Computed values

GdScSi [No. 139]
functional: PBEsol
enthalpy of formation: -0.7 eV/atom

MgAgSb (magnesium silver antimonide) [No. 120]
functional: MACE-MPA-0 (machine-learned potential)
enthalpy of formation: -0.2 eV/atom

InP [P42/mnm]
functional: vdW-DF-cx
remark: doubtful: it includes the strain energy of another functional's geometry
enthalpy of formation: -0.1 eV/atom
observed: InP (F-43m): formation enthalpy = -88.7 kJ/mol (298 K)

PdNi$_{4}$S$_{8}$ [No. 216]
functional: HSE06
remark: doubtful: it includes the strain energy of another functional's geometry
enthalpy of formation: -0.3 eV/atom